Computed values

r2SCAN predicts that Ag1 Cs1 F6 Pt1 in P312 (remark: doubtful: two programs disagree under PBEsol) has a c lattice constant of 6.067 Å.